We ran PBEsol on HSE06 geometries on a nearest-neighbor C_i–In_Si pair in Si-I (charge 0, spin 1/2, about Cs symmetry, nucleus: Si with 1 C at 1.81 Å and 3 Si at 2.33 to 2.39 Å, 1.81 Å from the atom with the most spin) (remark: sensitive to the k-mesh; rough, as it's sensitive to the k-mesh; the isotropic part lacks core polarization) and found that its isotropic hyperfine constant a(²⁹Si) is 7.83 MHz and its axial component b of the ²⁹Si hyperfine tensor (A∥ = a + 2b) is 0.99 MHz.